Simulation summary

According to transition-state theory with Eckart tunneling on PW6B95-D3(BJ)//ωB97X-D3(BJ), the gas-phase oxygen transfer WCp2 + N2O → WOCp2 + N2 (remark: the same calculation in ωB97M-V missed its lab check on rates; spin-contaminated; needs a change of spin, so may be far slower; strong spin-orbit coupling is left out; a far lower saddle may exist) has a log₁₀ k_∞ at 100 °C (singlet PES, k_∞ in cm³ molec⁻¹ s⁻¹) of -19.4, a log₁₀ k_∞ at 200 °C (singlet PES, k_∞ in cm³ molec⁻¹ s⁻¹) of -18.2, a log₁₀ k_∞ at 300 °C (singlet PES, k_∞ in cm³ molec⁻¹ s⁻¹) of -17.3 and a log₁₀ k_∞ at 400 °C (singlet PES, k_∞ in cm³ molec⁻¹ s⁻¹) of -16.8.
According to r²SCAN ΔSCF, an O atom (neighbours Ga at 1.78 Å (which has 4 O), Ga at 1.81 Å (4 O); 3.04 Å from the defect) at an O vacancy with one H 2.5 Å away (charge -1; as H on metal; the missing O was bonded to 3 Ga; the metals nearest to the vacant site are Ga at 1.1 Å, Ga at 1.6 Å, Ga at 2.5 Å, Ga at 3.1 Å and Ga at 3.4 Å) in amorphous form of Ga2O3 (remark: not checked against measurements; a learned potential made the glass; metals trap two of the electrons; without the cell's charged background, about 0.2 eV higher per unit of positive charge) has an O 1s core-level binding energy shift relative to the O average in the defect-free film of -0.88 eV.
According to harmonic transition-state theory on optB88-vdW//rev-vdW-DF2, the step RuF5* + B* → RuF4* + BF* on Ru(0001) with a preadsorbed B coverage of 23.6 nm⁻² (supercell area of 1.02 nm²) (remark: the same calculation in rev-vdW-DF2 missed its lab check on clean surfaces' barriers; the surface itself rearranges; the layer rearranges into a higher form than its reference, and a lower one may exist; an adsorbed state may be short-lived; it may split as it lands; the layer has a lower arrangement that the search missed; the search may have missed a lower arrangement of the layer; only an estimate, as no saddle converged; may be too fast, as any rise to the separated fragments isn't counted) has a base-10 logarithm of the per-site forward rate constant in s⁻¹ at 200 °C and unit coverages of 12.0, a base-10 logarithm of the per-site forward rate constant in s⁻¹ at 300 °C and unit coverages of 12.2 and a base-10 logarithm of the per-site forward rate constant in s⁻¹ at 400 °C and unit coverages of 12.3.
According to RPBE, bromine diffusion along the Σ5 (310)[001] symmetric tilt grain boundary in fcc rhodium (remark: the same calculation in r2SCAN missed its lab check) has an E_a along [001], with any defect formation energy included of 1.56 eV, an E_a along [1-30], with any defect formation energy included of 1.49 eV, a change in diffusion activation energy from bulk to boundary (direction of lowest activation energy) of -1.23 eV and a ΔQ + E_seg for the direction of lowest activation energy, with ΔQ = Q_gb − Q_bulk of -2.60 eV.
According to rev-vdW-DF2, the band of the Si-O stretch of O bonded to Al and Si (mixed with the Al-O stretch of O bonded to Al and Si; one mode per cell) at the reacting site after the step Al-O-H* + HfCl4 → Al-O-HfCl3* + HCl (earlier: AlMe3 monomer binds at O-H and loses Me as CH4, then H2O replaces the grafted group's Me with OH, releasing CH4 (twice)) on α-cristobalite SiO2(101) surface with 4.9 single silanol groups per nm² (1.6 nm² surface cell) (remark: such values missed their lab check in r2SCAN+rVV10; the product may have lower forms) has a harmonic normal-mode frequency of 1093 cm-1.
At the HSE06 level, F on O's site next to Mg on Al's site in rhombohedral LaAlO3 (R-3c) (in its lowest form at each charge) (remark: rough, as the host's stress is far from linear; the supercell may bias an open shell's anisotropy; it may have changed its form; a charge isn't stable at this strain; not checked against measurements) shows a formation energy at -2% (001) biaxial strain relative to the unstrained crystal, charge state +2, Fermi level at the valence band maximum of 602 meV.
According to DD-PBE0 on HSE06 geometries, La on Hf's site next to Si on Hf's site in HfZrO4 (Pc) (polar orthorhombic phase, Hf and Zr in alternate (001) planes, charge 0, spin 1/2, about C1 symmetry, nucleus: Hf with 7 O at 2.07 to 2.20 Å, 2.14 Å from the atom with the most spin) (remark: a lower, rearranged state exists) has a N↑ − N↓ in the atom's Voronoi cell of -0.008 electrons.
At the HSE06 level, a pair made of F replacing O and Y replacing Al in corundum (Al2O3) (charge 0, spin 1/2, about C1 symmetry, nucleus: O with 3 Al at 1.77 to 1.91 Å and 1 Y at 2.22 Å, 2.22 Å from the atom with the most spin) (remark: this charge is never the stable one) shows a ¹⁷O A-tensor eigenvalue of smallest magnitude of -48.8 MHz, a ¹⁷O HFC principal value A_ii (second largest in magnitude) of -49.1 MHz, a ¹⁷O A-tensor eigenvalue of largest magnitude of -72.7 MHz and a core contribution to the ¹⁷O Fermi contact term of 4.68 MHz.
According to r²SCAN, Al on La's site next to Ge on La's site in hexagonal La2O3 (P-3m1) (charge -3, atom: Al with 4 O at 1.76 to 1.80 Å, part of the defect) has a ground-state Bader charge of Al of 2.46 e.
At the r²SCAN ΔSCF on r²SCAN+rVV10 geometries level, a C atom (bonded to O, and to O and Hf of the surface) of intact adsorbed CO on bare monoclinic HfO2(001) (coverage 0.95 per nm²) (remark: not checked against measurements; the surface is metastable, as it has a lower form; a bond of the surface opens; less sure, as electrons probably drifted into a level that the hole pulls down) shows a C 1s BE shift (reference: C attached to O in CO vapor) of -3.17 eV and a final-state effect on the C 1s core-electron binding energy shift from C bonded to O in gaseous CO of -4.19 eV.
At the PBE0-D3(BJ)/SMD//B3LYP-D4 level, W-O bond breaking by HF2⁻(aq) in WO3 modeled as a WO2(OH)-OWO2OH cluster (6 additional explicit H₂O, etchant at 1 mol L⁻¹, path starting with binding of the new group at the metal center) (remark: this method missed its lab check; includes the metal's uptake of water; the metal may hold too few waters; forms with a further bridge, which can be much lower, were left out) shows a Gibbs free energy of the reactant complex relative to the separated reactants at 25 °C of -58.2 kJ/mol, a ΔG_TS1 referenced to the separate reactants (W–F bond making and H transfer, T = 25 °C) of -42.0 kJ/mol, a Gibbs energy change at 25 °C from the separated reactants to the first intermediate (bond uncleaved, metal bearing a new group other than water) of -69.9 kJ/mol, a ΔG(TS2, W–F formation + H transfer) vs. separated reactants at 25 °C of -52.5 kJ/mol, a ΔG(separated reactants → Int2) at 25 °C, with the bond still intact and a new ligand other than water on the metal of -88.7 kJ/mol and a G(TS3, W-O breaking) − ΣG(isolated reactants) at 25 °C of -32.3 kJ/mol.
At the r²SCAN molecular dynamics level, a recoil event initiated on the nitrogen sublattice of BN (hexagonal BN structure, atom with 3 B neighbours, 192 atoms at 0 K, lattice from r2SCAN+rVV10, recoil direction [0.76 -1 0.24 -0.22] (24° from a bond), passing 0.6 Å from the B atom 1.3 Å along the path) (remark: not checked against measurements) shows a threshold displacement energy for any permanent damage of 31.1 eV and a threshold displacement energy for Frenkel pair formation (not necessarily involving the struck atom) of 31.1 eV.
At the r²SCAN level, Ce replacing Zr in baddeleyite (ZrO2) (remark: this charge state isn't settled) shows a closest cerium–oxygen distance, charge state +2 of 2.13 Å and an off-centre displacement of the Ce atom at charge +2 of 0.19 Å.
According to HSE06, a selenium divacancy in zinc blende ZnSe (F-43m) (lowest-energy structure taken separately for each charge) (remark: not checked against measurements) has a (+2/0) transition level above the valence band of 1.55 eV.
At the RPBE//r²SCAN+rVV10 level, the etch step *OH + *OH → *O + H2O(g) (H2O forming from OH and a neighbouring OH; once the site has reacted with 2 HCl) on bare C-type (bixbyite) Y2O3(111) (cell area 1.94 nm²) (remark: not checked against measurements; a better way to the gas may need less; the initial surface may have a lower form; the saddle may be that of another motion) shows an overall activation barrier including desorption (largest uphill energy difference from any state to a later one) of 2.71 eV.
According to r²SCAN, an O atom (bonded to 2 In and 2 Zn; 3.24 Å from the defect) at an O vacancy holding one H (charge +1; as H on metal; the missing O was bonded to 1 In, 1 Ga and 1 Zn; nearest metals Ga at 1.7 Å, Zn at 1.8 Å, In at 2.3 Å, Zn at 3.4 Å and In at 3.5 Å) in amorphous In-Ga-Zn-O (In:Ga:Zn = 5:1:3) (remark: not checked against measurements; a learned potential made the glass; without the cell's charged background, about 0.2 eV higher per unit of positive charge; with the core hole its sign may differ) has an initial-state O 1s core-level binding energy shift relative to the O average in the defect-free film of -0.31 eV and a ΔE_B(O 1s, initial state) with respect to the same site in the defect-free cell of 0.01 eV.
According to LAK, orthorhombic Nb5B6 (Cmmm) (a < b setting) (remark: not checked against measurements) has a ρ₀λ product along a (constant mean free path approximation) of 11.6 ×10⁻¹⁶ Ω m², a ρλ along the b axis at constant λ of 12.5 ×10⁻¹⁶ Ω m², a (ρ₀λ)_c, constant mean free path of 13.9 ×10⁻¹⁶ Ω m² and a directionally averaged resistivity–mean free path product, constant-λ approximation of 12.6 ×10⁻¹⁶ Ω m².
According to r²SCAN, Pd diffusing interstitially in hexagonal VN (P-6m2) (remark: not checked against measurements) has a 3D migration barrier of 1.06 eV, a highest saddle-point energy along the Pd diffusion path relative to bulk Pd of 14.37 eV, an energy of the true interstitial relative to the lowest-energy configuration, in which it occupies a host site of 0.07 eV and a diffusion barrier between interstitial sites, excluding paths that rest on a host atom's site of 1.62 eV.
According to r²SCAN, S on Se's site in MgZn3Se4 (P-43m) (an ordered alloy) has a Bader charge of the S atom in charge state 0 of -1.14 e.
At the PBEsol on r²SCAN geometries level, an Ga atom inserted into amorphous Ti42C17N41 (initially placed in the largest voids and relaxed, averaged over sites) (remark: not checked against measurements; a learned potential made the glass) shows a solution energy relative to bulk Ga of 0.47 eV.
At the HSE06 on r²SCAN geometries level, SiGe (F-43m) with V on 3.12% of the Ge sites (7.3×10²⁰ cm⁻³) (ordered alloy, periodic array of neutral dopants, at the undoped r2SCAN lattice, no spin-orbit coupling) (remark: not checked against measurements) shows a depth of the Fermi level below the VBM of 0.186 eV and an E_C − E_F of 1.362 eV.
According to PBEsol on rescaled r²SCAN geometries, a free-standing 0.29 nm thick (110) film of Ta2Si (I4/mcm) (3 atomic layers, both faces Ta-terminated and cut 0.75 Å above the next Si layer) (remark: not checked against measurements; the relaxation wasn't fully converged) has an E − E_bulk per atom (0 K, μ of excess atoms set to that of diamond-cubic Si) of 1.733 eV/atom and an excess energy per unit nominal surface area at 0 K with diamond-structure silicon as the reference for surplus atoms of 2.54 J/m².
At the RPBE level, Ga at the coincidence interface of Cu(111) with bcc Ta(110) (one solute atom per 0.78 nm², matched at 14:10 surface cells, rotated by 10.2°, Ta strained by 3.1% and -2.7%) (remark: the same calculation in r2SCAN missed its lab check; an idealized interface, with no sites tried inside the Ta; the conductor would break within itself first) shows a Rice-Wang change in work of separation per solute atom, solute on the Cu fracture surface (negative if embrittling) of -0.19 eV.
According to PBEsol on HSE06 geometries, an O vacancy (charge 0; 3.1 Å into the amorphous SiO2 from the interface; nearest its centre are Si at 1.1 Å, Si at 1.5 Å and O at 1.8 Å) in a stack of SiO2 on 4H-SiC(11-20) (remark: atoms' shifts narrowly missed their lab check; one small model of the interface) has a defect-induced initial-state Si 2p CLS of a single atom at 1.1 Å from the centre of the defect of -0.09 eV, a defect-induced initial-state Si 2p CLS of a single atom at 1.5 Å from the centre of the defect of -0.15 eV, a defect-induced initial-state O 1s CLS of a single atom at 1.8 Å from the centre of the defect of 0.00 eV, a defect-induced initial-state O 1s CLS of a single atom at 2.4 Å from the centre of the defect of -0.03 eV, a defect-induced initial-state O 1s CLS of a single atom at 2.5 Å from the centre of the defect of 0.04 eV and a mean initial-state O 1s core-level shift (CLS) in binding energy due to the defect for 2 atoms at 2.6 Å from its centre of -0.01 eV.
At the rev-vdW-DF2 level, AlH(CH3) adsorbed on Al-terminated RuAl(100) precovered with 13.0 F per nm² (1.07 nm² cell) (remark: a bond is so stretched that an adsorbate may be little more than its pieces; the layer rearranges into a higher form than its reference, and a lower one may exist) shows a shortest interfacial H–Ru bond, adsorbate H to surface Ru of 1.61 Å, an Al-C bond length of the adsorbed species of 1.92 Å and a C-H bond length of the adsorbed species of 1.10 Å.
At the LAK on r²SCAN geometries level, an In atom (bonded to 5 O; to 6 O without the defect; 2.41 Å from the defect) at an O vacancy holding one H (charge +1; as H on metal; the missing O was bonded to 3 In and 1 Zn; nearest metals In at 2.1 Å, In at 2.2 Å, Zn at 2.2 Å, In at 2.4 Å and Ga at 2.9 Å) in amorphous In-Ga-Zn-O (In:Ga:Zn = 3:1:1) (remark: such values missed their lab check, which had only other elements; a learned potential made the glass) shows a QCC C_Q for In-115 of -220 MHz.
According to LC-ωPBE-D3(BJ)/SMD//B3LYP-D4, the aqueous-phase process Si(OH)2(CH3)(OSiH3) + H3PO4 → CH4 + Si(OH)2(OSiH3)(OP(O)(OH)2) (1 mol dm⁻³ in pure water, undissociated forms, no explicit solvent) (remark: checked against only a few measurements) has a Δ_rG(25 °C) of -90.6 kJ/mol.
According to GGA-PBEsol, In diffusion along the Ru(0001)/Ti-terminated TiN(111) coincidence interface (periodic interface cell with 16:13 surface cells, 13.9° between the lattices, TiN strain 0.3% × 0.3%) (remark: the same calculation in r2SCAN missed its lab check; an idealized interface) has an E_seg relative to the most stable bulk Ru site (negative = bound) of -0.83 eV.
At the HSE06 level, Y replacing Hf in tetragonal HfSiO4 (I41/amd) (charge 0, spin 1/2, about C1 symmetry, nucleus: O with 1 Si at 1.60 Å, 1 Hf at 2.14 Å and 1 Y at 2.36 Å, 2.45 Å from the atom with the most spin) (remark: the defect's images may have set the spin's place) shows a ¹⁷O A-tensor eigenvalue of smallest magnitude of 9.25 MHz, a ¹⁷O HFC principal value A_ii (second largest in magnitude) of 9.41 MHz, a ¹⁷O A-tensor eigenvalue of largest magnitude of -30.2 MHz and a core contribution to the ¹⁷O Fermi contact term of 11.0 MHz.
At the DD-RSH-CAM level, N in an interstitial position in cubic Sc2O3 (Ia-3) (remark: a lower state may be missing; the guest may have taken a host atom's site; a further charge may be stable; this method missed its lab check) shows a lower end of the stable charge-state range of -3 e.
According to r²SCAN ΔSCF on HSE06 geometries, a Si atom (bonded to 3 Si at 2.35 to 2.37 Å and 1 Ge at 2.39 Å; 3.9 Å from the defect's centre; 7.3 Å into the Si0.75Ge0.25 from the Si0.75Ge0.25/SiO2 interface at the channel's upper face) at a Si vacancy (charge 0; spin moment 2 μB; 7.3 Å into the Si0.75Ge0.25 from the Si0.75Ge0.25/SiO2 interface at the channel's upper face) in a stack of HfO2/SiO2 bilayer on (001)-oriented Si0.75Ge0.25 epitaxially strained to the Si lattice (remark: atoms' shifts narrowly missed their lab check; one small model of the interface; the alloy is an ordered stand-in; the mean of any spin-split line; the frozen core made Si's shifts 12% too large in test molecules) has a Si 2p binding energy minus its average over interior sites of the Si0.75Ge0.25 without the defect of -0.13 eV.
According to HSE06+D3(BJ)//r²SCAN+rVV10, an individual tin atom adsorbed on Si(111) whose outermost atoms are each terminated by one hydrogen atom (remark: the same calculation in r2SCAN+rVV10 missed its lab check on metal adatoms; it has partly or wholly broken a bond of the surface) has an energy of adsorption from the free atom (negative for stable adsorption) of -1.740 eV.